At the r2SCAN level, NiPtIn4 (P4/mmm, no. 123) shows a mean atomic volume of 20.7 Å³ per atom.